When the reaction Ru(CH2CHCH2)2(cod)* + O* → Ru(CH2CHCH2)2* + cyclo[CH(O)CH2CH2CHCHCH2CH2CH]* on Ru(0001) precovered with 7.5 O per nm² (1.59 nm² cell, cod: 1,5-cyclooctadiene) is calculated with r2SCAN+rVV10//rev-vdW-DF2 (remark: the same calculation in rev-vdW-DF2 missed its lab check on clean surfaces' barriers; only an estimate, as no saddle converged), the ETS − EIS, with the reactants adsorbed separately as the initial state is 3.64 eV. When the step in which adsorbed Ti(CH3)Cl3 and adsorbed AlI2 react to give adsorbed Ti(CH3)Cl2 and adsorbed AlClI2 on Al-terminated Al3Ti(110) is calculated with RPBE//rev-vdW-DF2, the ETS − EIS, with the reactants adsorbed separately as the initial state is 0.54 eV.